Simulation summary

Calculations on the Cd(Si) defect in diamond cubic Si (Fd-3m, cubic) (charge 0, spin 1, about C3v symmetry, nucleus: Si with 3 Si at 2.33 Å and 1 Cd at 2.47 Å, 4.18 Å from the atom with the most spin) with hybrid DFT (HSE06) (remark: the ground state is unsure; rough, as it's sensitive to the k-mesh; the isotropic part lacks core polarization) yield an A_iso(²⁹Si) of 11.1 MHz and an anisotropic HF interaction constant b for ²⁹Si (defined by A∥ = a + 2b) of 0.83 MHz.